## MgMoPt6 [P4/mmm]
r²SCAN results
total magnetic moment per atom: 0.0 μB per atom

## KMnThS3 [Cmcm]
r2SCAN+rVV10 results
total magnetic moment per atom: 0.7 μB per atom